CdHg2Zn2Se5 in I-4m2, #119 was studied in HSE06, where its heat of formation equals -0.61 eV atom⁻¹.